Calculated properties

With PBEsol (partly with r²SCAN force constants) + T-matrix and Boltzmann transport, we obtain for As_Al in wurtzite aluminum nitride (No. 186) (-2 charge state, As relaxed off-center, excluding scattering by free carriers, orientationally averaged) (remark: the same calculation in r2SCAN missed its lab check on dopants that give free carriers; the defect's scattering is probably a little low; from a small supercell, whose images affect the defect strongly) a lattice thermal conductivity κ_L (300 K, 1e17 defects/cm³) of 310 W/m·K, a 300 K lattice thermal conductivity at a defect density of 1E18 cm-3 of 293 W/m·K, a 300 K lattice thermal conductivity at a defect density of 1E19 cm-3 of 210 W/m·K and a k_ph (300 K, defect conc. 1e20 cm⁻³) of 82.3 W/m·K.

With r2SCAN, we obtain for diffusion of zinc along a Σ7 (321)[-111] symmetrical tilt grain boundary in face-centered cubic aluminum (remark: this method missed its lab check) a ΔE for moving the solute from its most stable bulk Al site to the segregation site (negative = downhill) of -0.27 eV.